Calculated properties

Within DFT-r2SCAN, monoclinic barium magnesium germanide Ba2Mg3Ge4 [#12] is found to have a C44 of 39.0 GPa, a C55 of 33.2 GPa, a C66 of 35.6 GPa, a C15 of -10.6 GPa, a C25 of 5.7 GPa and a C35 of -0.6 GPa.